Calculated properties

formula & space group & method & a-axis length [Å] & lattice parameter b [Å] & c [Å] & calculated density [g/cc] & ⟨d$_{NN}$⟩ [Å] & angle between the a and c axes of the conventional cell [°] \\
\hline
NbLaBa$_2$O$_6$ & C2/m & DFT-PBEsol & 10.46 & 6.048 & 6.141 & 6.295 & 2.171 & 125.1 \\